Compound & Space group & Case & Functional & Remark & Elastic modulus E in the small-strain limit [GPa] \\
\hline
cubic tantalum(III) nitride & Fm$\bar{3}$m & under uniaxial tension along [110], all other stress components relaxed & DFT (r2SCAN) & in r2SCAN the structure is unstable, or nearly so, even before it's strained & 163 \\
cubic elemental silicon & Fd$\bar{3}$m & under uniaxial tension along [221], all other stress components relaxed & DFT (r2SCAN) & - & 184 \\
orthorhombic titanium disilicide & Fddd & C54 crystal, b axis shortest and c longest, stretched parallel to [011], all but the axial stress relaxed & DFT (r2SCAN) & - & 348 \\
C & Fd-3m & in compression along [111], other stresses relaxed & DFT (r2SCAN) & - & 1235 \\
InP & F-43m & in compression along [100], other stresses relaxed & DFT (r2SCAN) & - & 60 \\
cubic indium monoarsenide & F$\bar{4}$3m & under uniaxial tension along [111], all other stress components relaxed & DFT (r2SCAN) & - & 94 \\
AlAs & F-43m & in tension along [110], other stresses relaxed & DFT (r2SCAN) & - & 118 \\
rhombohedral lithium metaniobate & R3c & LiNbO$_3$-type, uniaxial tension along [0001], other stress components relaxed & DFT (r2SCAN) & - & 205 \\
cubic germanium & Fd$\bar{3}$m & under uniaxial tension along [111], all other stress components relaxed & DFT (r2SCAN) & - & 152 \\
cubic copper & Fm$\bar{3}$m & under uniaxial tension along [111], all other stress components relaxed & DFT (r2SCAN) & - & 232 \\
cubic tantalum(IV) carbide & Fm$\bar{3}$m & under uniaxial tension along [100], all other stress components relaxed & DFT (r2SCAN) & - & 757 \\
hexagonal trisilicon tetranitride & P6$_3$/m & β-Si$_3$N$_4$ structure, uniaxial tensile stress along [10$\bar{1}$0] & DFT (r2SCAN) & - & 345 \\
trigonal Pd$_2$Al$_3$ & P$\bar{3}$m1 & D513 structure, in tension along [0001], other stresses relaxed & DFT (r2SCAN) & - & 244 \\
hexagonal titanium & P6$_3$/mmc & under uniaxial tension along [2$\bar{1}$$\bar{1}$0], all other stress components relaxed & DFT (r2SCAN) & in r2SCAN the structure is unstable, or nearly so, even before it's strained & 140 \\
tetragonal tungsten silicide & I4/mmm & C11b-type structure, compressive loading in the [110] direction, uniaxial stress state & DFT (r2SCAN) & - & 484 \\
cubic elemental rhodium & Fm$\bar{3}$m & under uniaxial tension along [210], all other stress components relaxed & DFT (r2SCAN) & - & 389 \\
rhombohedral lithium metatantalate & R3c & LiNbO$_3$-type, uniaxial tension along [2$\bar{1}$$\bar{1}$0], other stress components relaxed & DFT (r2SCAN) & - & 216 \\
cubic gold & Fm$\bar{3}$m & under uniaxial tension along [110], all other stress components relaxed & DFT (r2SCAN) & - & 51 \\
GaAs & F-43m & in tension along [221], other stresses relaxed & DFT (r2SCAN) & - & 131 \\
cubic elemental tantalum & Im$\bar{3}$m & under uniaxial tension along [221], all other stress components relaxed & DFT (r2SCAN) & - & 189 \\
PtAl2 & Fm-3m & fluorite-type structure, in tension along [111], other stresses relaxed & DFT (r2SCAN) & - & 135 \\
hexagonal gallium mononitride & P6$_3$mc & hexagonal wurtzite, compressive loading parallel to [0001], cell otherwise free to deform & DFT (r2SCAN) & - & 360 \\
cubic boron monoarsenide & F$\bar{4}$3m & under uniaxial tension along [111], all other stress components relaxed & DFT (r2SCAN) & - & 342 \\
cubic ruthenium monoaluminide & Pm$\bar{3}$m & under uniaxial tension along [111], all other stress components relaxed & DFT (r2SCAN) & - & 335 \\
monoclinic hafnium(IV) oxide & P2$_1$/c & monoclinic baddeleyite phase, a < b < c, β = 100°, [001] tension, all other stress components relaxed & DFT (r2SCAN) & - & 203 \\